Simulation summary

crystal, symmetry, case, method, remark, hole mass (harmonic mean over directions) [m_e]
zircon-type scandium orthophosphate, I4₁/amd, "+1.5% uniaxial deformation along [110], cell otherwise fixed", DFT-PBEsol, doubtful, 2.561
trigonal WMo₃S₃Se₅, P3m1, +2.4% (0001) biaxial strain, rev-vdW-DF2, doubtful: the gap is so narrow that the bands may be inverted, 0.763